First-principles data

Task: estimate the DD-PBE0 on HSE06 geometries result for a Ca-on-Ga substitution complexed with a Cd-on-Ga substitution (Ca_{Ga}–Cd_{Ga}) in wurtzite gallium nitride (space group P6_3mc) (charge +1, spin 3/2, about C1 symmetry, nucleus: Ga with 4 N at 1.92 to 1.96 Å, 1.96 Å from the atom with the most spin, the higher in isotropic coupling's size of 2 such) (remark: a state with opposed spins is lower; the ground state is unsure; the isotropic part lacks core polarization).
Answer: ⁶⁹Ga isotropic hyperfine coupling -32.4 MHz and ⁶⁹Ga anisotropic hyperfine parameter b (A∥ = a + 2b) 0.73 MHz

Q: What does DD-PBE0 on HSE06 geometries give for a C-on-O substitution complexed with a Cl-on-O substitution (C_{O}–Cl_{O}) in β-gallium oxide (charge 0, spin 1/2, on the O site with 3 Ga at a mean 1.91 Å and the O site with 4 Ga at a mean 2.01 Å, about Cs symmetry, nucleus: Ga with 4 O at 1.95 to 2.14 Å, 1 C at 1.97 Å and 1 Cl at 2.48 Å, 1.97 Å from the atom with the most spin, mean of 2 alike) (remark: this charge is never the stable one; the isotropic part lacks core polarization)?
A: The ⁶⁹Ga isotropic hyperfine coupling is -92.0 MHz and the ⁶⁹Ga anisotropic hyperfine parameter b (A∥ = a + 2b) is 4.84 MHz.